Computed values

| crystal | space group | case | functional | remark | top optical phonon [cm⁻¹] | observed |
|---|---|---|---|---|---|---|
| CuAu-ordered GaAlAs$_{2}$ | - | +2% uniaxial strain along [001] | GFN1-xTB (tight binding) | without LO-TO splitting | 327 | - |
| Ga$_{5}$NP$_{3}$As | Imm2 | - | GFN1-xTB (tight binding) | without LO-TO splitting | 379 | - |
| zinc-blende AlP | F-43m | - | GGA-PBEsol | without LO-TO splitting | 435 | zone-centre TO phonon = 54.6 meV (300 K) |
| Nb3Co2Ni2Si5 | Pmm2 | - | MACE-MPA-0 (machine-learned potential) | without LO-TO splitting | 307 | - |